DFT results

r2SCAN+rVV10 run on C5H6LiN3O3 (space group P21/c) finished: electron density-of-states effective mass = 10 m0, 300 K effective density of conduction-band states NC = 8.1e+20 cm^-3, splitting between the lowest and second-lowest conduction bands = 0.00 eV, valence-band hole effective mass = 22 m0, valence-band density-of-states effective mass = 20 m0, valence-band effective DOS at 300 K = 2.3e+21 cm^-3
r2SCAN+U run on Na2Co(CO3)(SO4) (space group P2_1, no. 4) finished: electron density-of-states effective mass = 23 m0, 300 K effective density of conduction-band states NC = 2.7e+21 cm^-3, ΔE to next CB (same spin) = 0.00 eV, valence-band hole effective mass = 27 m0, valence-band density-of-states effective mass = 16 m0, valence-band effective DOS at 300 K = 1.6e+21 cm^-3
r²SCAN run on TlAg2GaS4 (space group I-4, no. 82) finished: electron density-of-states effective mass = 0.11 m0, 300 K effective density of conduction-band states NC = 9.5e+17 cm^-3, splitting between the lowest and second-lowest conduction bands = 2.69 eV, valence-band hole effective mass = 1.1 m0, valence-band density-of-states effective mass = 1.8 m0, valence-band effective DOS at 300 K = 6e+19 cm^-3
r2SCAN+rVV10 run on Rb2NiAs2 (space group Cmcm) finished: electron density-of-states effective mass = 1.4 m0, 300 K effective density of conduction-band states NC = 4.3e+19 cm^-3, splitting between the lowest and second-lowest conduction bands = 0.08 eV, valence-band hole effective mass = 2.1 m0, valence-band density-of-states effective mass = 6.6 m0, valence-band effective DOS at 300 K = 4.2e+20 cm^-3
r2SCAN+U+rVV10 run on β-TiBr3 finished: electron density-of-states effective mass = 14 m0, 300 K effective density of conduction-band states NC = 1.3e+21 cm^-3, ΔE to next CB (same spin) = 0.00 eV, valence-band hole effective mass = 2.7 m0, valence-band density-of-states effective mass = 5.9 m0, valence-band effective DOS at 300 K = 3.6e+20 cm^-3
r²SCAN run on Li4Y3AsS8 (space group R-3m, no. 166) finished: electron density-of-states effective mass = 1.3 m0, 300 K effective density of conduction-band states NC = 3.8e+19 cm^-3, splitting between the lowest and second-lowest conduction bands = 0.49 eV, valence-band hole effective mass = 0.70 m0, valence-band density-of-states effective mass = 2.1 m0, valence-band effective DOS at 300 K = 7.8e+19 cm^-3
r²SCAN run on YAl2CmO6 (space group Imm2, no. 44) finished: electron density-of-states effective mass = 1.9 m0, 300 K effective density of conduction-band states NC = 6.8e+19 cm^-3, ΔE to next CB (same spin) = 0.20 eV, absolute energy difference between the majority- and minority-spin conduction band edges = 0.08 eV, valence-band hole effective mass = 1.7 m0, valence-band density-of-states effective mass = 1.0 m0
r2SCAN+rVV10 run on RbCuTe (space group P-6m2, no. 187) finished: electron density-of-states effective mass = 0.17 m0, 300 K effective density of conduction-band states NC = 1.8e+18 cm^-3, splitting between the lowest and second-lowest conduction bands = 1.05 eV, valence-band hole effective mass = 0.43 m0, valence-band density-of-states effective mass = 1.2 m0, valence-band effective DOS at 300 K = 3.5e+19 cm^-3